DFT results

crystal, space group, system, method, remark, result
Ge4SO7, R3, -, PBEsol, -, optical transition energy (median) 4.958 eV
ordered Ga0.5Al0.5P, P3m1, -, PBEsol, without LO-TO splitting, highest-frequency Γ mode without LO–TO splitting 436 1/cm
BiSbTe3, -, isolated sheet, PBEsol, -, electron affinity χ 4.37 eV
Sr4NbSb3O14, Cm, (001) in-plane biaxial strain of -2%, HSE06, -, calculated direct band gap 2.611 eV
RuCo2NiAl4, P4/mmm, (100) in-plane biaxial strain of -1.2%, r2SCAN, doubtful, cell volume per atom 11.9 Å³/atom
BiSe2, P-1, -, PET-OMat-S+D3(BJ) (machine-learned potential), -, cell volume per atom 28.5 Å³/atom
Fe2Co5Ni5, C2/m, "+1% (010) biaxial strain, out-of-plane dimension fixed", EAM (force field), -, strain energy 2.447 meV atom⁻¹; mean biaxial stress (tension positive) 3.340 GPa
Rb3KCu2Sb2, Pm, -, PBEsol, doubtful, directional harmonic mean hole mass ⟨1/mh*⟩⁻¹ 1.878 m0
Zr5SnN8, F-43m, -, PBEsol, -, Hill-averaged Poisson ratio 0.310; longitudinal acoustic velocity (polycrystalline average) 7.362 km/s; isotropic aggregate VS 3.866 km/s; Debye temperature from elastic constants 542.3 K
ordered Rb0.5K0.5GeH3, Pm, -, r2SCAN, -, Debye temperature from elastic constants 215.8 K
TiMo4Al, C2/m, -1.5% uniaxial strain along [001], r2SCAN, -, DOS within ~0.2 eV of EF 0.756 states/eV per atom; strain energy 3.094 meV atom⁻¹; tension-positive uniaxial stress -4.065 GPa
ScInTe2, P-3m1, -, WC, -, bulk modulus 38 GPa